Q: What does r²SCAN give for RbNaMgBr2Cl2 [No. 26]?
A: The ion-clamped dielectric constant (r²SCAN) is 2.74.

Q: What does r²SCAN give for cubic SrMoO3?
A: The net magnetization is 0.00 μ_B/atom.